Computed values

Mn2Fe3Al3 in Immm, No. 71, (010)-oriented surface
functional: DFT (r2SCAN)
surface energy σ: 1.93 J/m^2

MgHf3N4 in C2/m, No. 12, (31-1)-oriented surface
functional: DFT (r2SCAN)
surface energy σ: 1.57 J/m^2

Ni3Sn4 in C2/m, No. 12, (001)-oriented surface, non-spin-polarized
functional: DFT (r2SCAN)
surface energy σ: 0.98 J/m^2

α-La2WO6, (211)-oriented surface
functional: DFT (r2SCAN)
remark: perhaps lowered by a distortion
surface energy σ: 0.89 J/m^2

In3AsSe2S in Cm, (20-1) surface
functional: r2SCAN+rVV10
surface energy σ: 0.47 J/m^2

Lu3BO6 in Cmc21, No. 36, (021)-oriented surface
functional: DFT (r2SCAN)
surface energy σ: 1.08 J/m^2

Na6HgBi5 in Cmmm, No. 65, (111)-oriented surface
functional: DFT (r2SCAN)
remark: perhaps lowered by a distortion
surface energy σ: 0.32 J/m^2

Hg2SiF5 in Cm, No. 8, (110)-oriented surface
functional: r2SCAN+rVV10
surface energy σ: 0.36 J/m^2